First-principles data

A nanosheet of WSeTe was studied in rev-vdW-DF2 (remark: doubtful), where its electron affinity equals 4.03 eV.

Within r2SCAN+rVV10, a sheet of MoSe2 (+0.5% biaxial strain in its plane) is found to have an electron affinity of 3.93 eV.

Within DFT (PBEsol), a nanosheet of aluminum monotelluride (AlTe) is found to have an electron affinity of 3.35 eV.

Within DFT-LDA, a nanosheet of Mo₂S₃Se (+0.5% in-plane biaxial strain) (remark: doubtful) is found to have an electron affinity of 4.16 eV.

A sheet of TlI (+0.5% biaxial strain in its plane) was studied in DFT-LDA, where its electron affinity equals 2.87 eV.

Within PBE0@PBE, a nanosheet of In₃Al₂GaSe₄Te₂ (+0.75% uniaxial strain along the shortest lattice vector) is found to have an electron affinity of 3.40 eV.

A sheet of HfZrN2I2 was studied in HSE06@PBE (remark: doubtful), where its electron affinity equals 3.56 eV.

Within DFT (PBE), a nanosheet of lead iodide (PbI₂) is found to have an electron affinity of 3.96 eV.

A sheet of ZrSe2 (on the lattice of SnSe2) was studied in DFT (r2SCAN), where its electron affinity equals 5.10 eV.

A nanosheet of SnGe₃S₂Se₂ was studied in DFT (PBEsol) (remark: doubtful), where its electron affinity equals 3.57 eV.

A nanosheet of GST124 (GeSb₂Te₄) (+1.5% in-plane biaxial strain) was studied in HSE06@PBE (remark: doubtful), where its electron affinity equals 4.75 eV.

A nanosheet of gallium telluride (GaTe) (+1% in-plane biaxial strain) was studied in HSE06@PBE, where its electron affinity equals 3.57 eV.

A nanosheet of Bi₂Te₂Se (-0.8% in-plane biaxial strain) was studied in DFT-LDA, where its electron affinity equals 4.61 eV.

A nanosheet of V₂MoO₈ (-0.5% uniaxial strain along the shortest lattice vector) was studied in DFT (PBEsol) (remark: doubtful), where its electron affinity equals 7.16 eV.

Within PBE+D3(BJ), a nanosheet of Ga₆Te₃Se₂S (+6% uniaxial strain along the shortest lattice vector) (remark: doubtful) is found to have an electron affinity of 4.60 eV.

Within rVV10, a nanosheet of GeSb₂Se₂Te₂ (remark: doubtful) is found to have an electron affinity of 5.61 eV.

A sheet of BSb was studied in WC, where its electron affinity equals 4.24 eV.

Within PBE0@PBE, a sheet of BaSb2Te4 is found to have an electron affinity of 4.13 eV.

A nanosheet of magnesium iodide (MgI₂) was studied in DFT-LDA, where its electron affinity equals 2.97 eV.

A sheet of PtTe2 was studied in DFT (PBE), where its electron affinity equals 4.03 eV.

Within HSE06@PBE, a nanosheet of boron phosphide (BP) is found to have an electron affinity of 3.99 eV.

Within DFT (PBEsol), a nanosheet of SnPtSe₄ (-2% in-plane biaxial strain) is found to have an electron affinity of 4.62 eV.

Within HSE06@PBE, a nanosheet of Hf₂SnS₃Se₃ (+3% in-plane biaxial strain) is found to have an electron affinity of 5.30 eV.

A nanosheet of WMoTe₄ (+0.5% in-plane biaxial strain) was studied in DFT (PBEsol), where its electron affinity equals 3.70 eV.